First-principles data

[HSE06] corundum-type gallium oxide, substitutional nitrogen impurity at the oxygen site, net charge +5, off-centre N in the optimised geometry, akin to an interstitial with an adjacent vacancy (remark: its small supercell probably lowers the symmetry): N–O distance for the 2 nearest O atoms among the neighbors of N and of its initial site = 1.26 Å, spring constant for stretching between nitrogen and each of the 2 closest oxygen atoms adjacent to it or to its initial position = 43.5 eV/Å², N–Ga distance for the 2 nearest Ga atoms among the neighbors of N and of its initial site = 2.87 Å, spring constant for stretching between nitrogen and each of the 2 closest gallium atoms adjacent to it or to its initial position = 0.4 eV/Å², N–Ga distance (3rd to 4th nearest Ga among the neighbors of N and of its initial site) = 3.22 Å, N–Ga stretching force constant for the 3rd to 4th nearest Ga among the neighbors of N and of its initial site = 0.6 eV/Å²
[r²SCAN] aluminum nitride, gallium-silicon pair (Ga_Al–Si_Al), charge +1, atom: Ga with 4 N at 1.93 to 2.00 Å, part of the defect: ground-state Bader charge of Ga = 1.60 e
[HSE06 on r2SCAN geometries] amorphous InGaZnO_x (In/Ga/Zn molar ratio 2/3/1), O atom (bonded to 3 In and 1 Zn; 2.72 Å from the defect) at an O vacancy (charge 0; the missing O was bonded to 1 In, 1 Ga and 2 Zn; nearest metals Ga at 1.3 Å, Zn at 1.8 Å, Zn at 1.9 Å, In at 2.4 Å and In at 3.3 Å) (remark: such values missed their lab check; a learned potential made the glass; the sign means little, as η is near 1): ¹⁷O NMR quadrupolar coupling parameter C_Q = 1.82 MHz
[HSE06] O vacancy–Y complex (2 Y in place of 2 neighbouring Hf) near the interface between monoclinic HfO₂(001) and amorphous SiO₂, defect depth 0.2 Å from interface 1, host m-HfO₂ (remark: one site in one model; the defect moves or rebonds away from this site; this method missed its lab check): isotropic hyperfine coupling constant A_iso of the 17O nucleus with the most spin density, charge state +1 = -40.9 MHz